{"formula": "gaseous SiHFClI⁺", "case": "doublet, cation of: chlorofluoroiodosilane", "xc": "ωB97X-D3(BJ)", "Cl–Si–I valence angle [°]": 96, "F–Si–H valence angle [°]": 114, "F–Si–I valence angle [°]": 103, "H–Si–I valence angle [°]": 107}